Simulation summary

According to HSEsol, the (100) surface of tetragonal GeSiO4 in P-421m, No. 113 (6.5 Å slab) has a conduction band minimum below the vacuum level of 5.01 eV.

At the PBEsol level, monoclinic HfZrS2Se2 in C2, No. 5 shows an a of 8.195 angstrom, a cell parameter along the b axis of 10.70 angstrom, a length of lattice vector c of 8.219 angstrom, a density of 4.534 g cm⁻³, an average nearest-neighbour interatomic distance of 2.433 angstrom and a β angle of the conventional unit cell of 90.11 deg.

According to PET-OMat-S (machine-learned potential), the (11-20) surface of trigonal WAlN2 in P3m1, No. 156 (4.5 Å slab) has a specific surface energy of 1.70 J/m^2.

According to WC, HfTi3Si3Ge in Pm has a volume of 15.5 Å^3/atom.

According to PBE, tetragonal YTeF in P4/nmm, No. 129 has an a of 4.053 angstrom, a length of lattice vector c of 7.581 angstrom, a density of 6.282 g cm⁻³, an average nearest-neighbour interatomic distance of 2.716 angstrom and a shortest interatomic distance d_min of 2.514 angstrom.

According to PBEsol, the (10-10) surface of hexagonal HfN in P63/mmc, No. 194 (8.1 Å slab) has an average nearest-neighbour interatomic distance of 2.195 angstrom, a slab thickness between the outermost nuclei of 6.773 angstrom and a shortest interatomic distance d_min of 2.161 angstrom.

According to revPBE, hexagonal Ta3Co3Ge2Si in P-62m, No. 189 has a near-E_F spin polarization of -4.79 % and a largest atomic spin magnetic moment of 0.336 Bohr magnetons.

At the MACE-MPA-0 (machine-learned potential) level, a neutral missing Ti atom (VTi) in tetragonal HfTiC2 in P4/mmm, No. 123 (relative to the pure elements, supercell of 32 atoms) shows a formation enthalpy of 7.06 eV.

According to PBEsol+D3, a two-dimensional structure of monoclinic BiSbS3 in C2/m, No. 12 (1L) (remark: doubtful: it includes the strain energy of another functional's geometry) has a cleavage energy of 0.47 J/m^2.

According to revPBE, the (010) surface of orthorhombic Li2AgCl3 in Immm, No. 71 (5.2 Å slab) has a conduction band minimum below the vacuum level of 2.56 eV.

At the r2SCAN level, the (100) surface of tetragonal In5AsSb4 in I-4m2, No. 119 (9.3 Å slab) shows a theoretical lowest direct bandgap of 0.827 eV.

At the HSE06+D3(BJ) level, BaCaHfSnO6 in I-4 shows a theoretical E_gap of 5.79 eV.